Calculations on Nb2VCN2 in I4mm with LDA (VWN) yield an electronic DOS in a window of about ±0.2 eV centered on the Fermi energy of 0.750 states/eV per atom and a largest atomic spin magnetic moment of 0.000 Bohr magnetons. With PBEsol, we obtain for Nb2C in P-3m1 an electronic DOS in a window of about ±0.2 eV centered on the Fermi energy of 0.469 states/eV per atom and an average Fermi velocity of 2.967 10⁵ m/s. Calculations on ZrCS in C2/m (+2% biaxial strain in the (001) plane) with PBE yield an electronic DOS in a window of about ±0.2 eV centered on the Fermi energy of 0.220 states/eV per atom, an E_strain of 6.361 meV atom⁻¹ and an average in-plane normal stress (+ tensile, − compressive) of 3.650 GPa. With rev-vdW-DF2, we obtain for Ti2Ag in I4/mmm (+1% biaxial strain in the (001) plane) an electronic DOS in a window of about ±0.2 eV centered on the Fermi energy of 0.677 states/eV per atom and an average Fermi velocity of 3.437 10⁵ m/s. Calculations on SnNb2S6 in P-3m1 with PBE yield an electronic DOS in a window of about ±0.2 eV centered on the Fermi energy of 0.466 states/eV per atom. With optB88-vdW, we obtain for bcc Nb an electronic DOS in a window of about ±0.2 eV centered on the Fermi energy of 1.582 states/eV per atom and an average Fermi velocity of 5.445 10⁵ m/s. With PBE, we obtain for NaHfAl4 in Pm an electronic DOS in a window of about ±0.2 eV centered on the Fermi energy of 0.499 states/eV per atom. With PBE+D3(BJ), we obtain for Zn3As2 in Pn-3m (on the lattice of Zn3P2) an electronic DOS in a window of about ±0.2 eV centered on the Fermi energy of 0.141 states/eV per atom. Calculations on MnRuPt4Al2 in R-3m with r2SCAN yield an electronic DOS in a window of about ±0.2 eV centered on the Fermi energy of 0.692 states/eV per atom, a spin polarization near the Fermi level of -14.39 % and a largest atomic spin magnetic moment of 3.897 Bohr magnetons. Calculations on CaHfPt2 in Amm2 with LDA yield an electronic DOS in a window of about ±0.2 eV centered on the Fermi energy of 0.506 states/eV per atom and an average Fermi velocity of 4.602 10⁵ m/s. With LDA, we obtain for PtNi3SiGe3 in Pm an electronic DOS in a window of about ±0.2 eV centered on the Fermi energy of 0.286 states/eV per atom. With PBEsol, we obtain for AgNiAsCl in R3m (+0.8% biaxial strain in the (0001) plane) an electronic DOS in a window of about ±0.2 eV centered on the Fermi energy of 0.586 states/eV per atom, an average Fermi velocity of 3.405 10⁵ m/s, an E_strain of 0.715 meV atom⁻¹ and an average in-plane normal stress (+ tensile, − compressive) of 0.676 GPa.